Computed values

BaLi$_{2}$AlS$_{4}$ [I222] (constrained to the BaAg$_{2}$AlS$_{4}$ lattice) was studied in PBEsol, where its density of states within about 0.2 eV of the Fermi level equals 0.948 states/eV per atom.